Computed values

We ran GGA-PBEsol on the (10-10) surface of wurtzite CdO [P63mc] (12.6 Å film) and found that its E_vac − E_VBM is 5.7 eV.
When the (11-20) surface of CdHgSTe [P3m1] (6.5 Å film) is calculated with GGA-PBEsol, the E_vac − E_VBM is 5.5 eV.
We ran DFT-LDA on a 2D form of monoclinic MgCaCl4 [#10] (2L) and found that its E_vac − E_VBM is 8.3 eV.
When a 2D form of hexagonal hafnium diselenide [#194] (2L) is calculated with DFT-LDA, the E_vac − E_VBM is 6.3 eV.
When the (010) facet of monoclinic La2YScO6 [#8] (7.5-Å-thick slab) is calculated with optB88-vdW, the E_vac − E_VBM is 4.4 eV.
When the (010) facet of orthorhombic tantalum pentoxide [#65] (19.7-Å-thick slab) is calculated with PBE0@PBE, the E_vac − E_VBM is 7.2 eV.
We ran GGA-PBE on a (11-20)-oriented film of sodium yttrium fluoride (parent-cubic {110} orientation, with a thickness of about 8 Å) and found that its E_vac − E_VBM is 7.3 eV.
When the (001) facet of sylvite (potassium chloride) (15.6-Å-thick slab) is calculated with PBE+D3, the E_vac − E_VBM is 6.3 eV. Measurements on KCl (Fm-3m) find an ionisation energy of 8.72 eV (photoelectric threshold).
We ran GGA-PBEsol on the (11-20) facet of trigonal GeSi2 [#156] (slab thickness 5.8 Å, H-passivated) and found that its E_vac − E_VBM is 4.7 eV.
When the (11-20) facet of trigonal KNaGe7 [#156] (9.4-Å-thick slab) is calculated with DFT-LDA, the E_vac − E_VBM is 3.1 eV.
We ran PBE+D3(BJ) on a 2D form of tetragonal barium tetrafluorostannate [#129] (2L) and found that its E_vac − E_VBM is 5.6 eV.
When the (010) facet of monoclinic PbZnS2 [#8] (3.7-Å-thick slab) is calculated with HSE06@PBE, the E_vac − E_VBM is 6.2 eV.